crystal & space group & theory & result & observed \\
\hline
LiCuTe & P4/nmm & r2SCAN+rVV10 & density 5.84 g/cm³; energy above competing phases 37 meV/atom; cohesive energy 3.34 eV/atom & - \\
Na2Dy3O(BO3)3 & P1 & DFT-PBEsol & density 5.53 g/cm³ & - \\
Ca$_{3}$Ga$_{2}$N$_{4}$ & C2/c & r2SCAN+rVV10 & density 4.31 g/cm³; energy above competing phases -46 meV/atom; cohesive energy 4.54 eV/atom & density = 4.211 g/cm³ (α, monoclinic, X-ray density) \\
LuCuTeSe & P3m1 & DFT (r2SCAN) & density 7.57 g/cm³; energy above competing phases 100 meV/atom; cohesive energy 4.38 eV/atom & - \\
Mg$_{2}$B$_{3}$C & P$\bar{6}$m2 & DFT (r2SCAN) & density 2.88 g/cm³; energy above competing phases 90 meV/atom; cohesive energy 5.03 eV/atom; states at Fermi level 0.12 per eV per atom & - \\
Heusler Cu2InPr & - & DFT (r2SCAN) & density 8.16 g/cm³; energy above competing phases 47 meV/atom; states at Fermi level 0.32 per eV per atom & - \\
YPtAs & P6$_{3}$/mmc & r2SCAN+D4 & density 9.94 g/cm³; energy above competing phases -26 meV/atom; states at Fermi level 0.23 per eV per atom & - \\
SrY$_{5}$As$_{4}$ & R$\bar{3}$m & DFT (r2SCAN) & density 4.72 g/cm³; energy above competing phases 54 meV/atom; cohesive energy 4.79 eV/atom; states at Fermi level 0.26 per eV per atom & - \\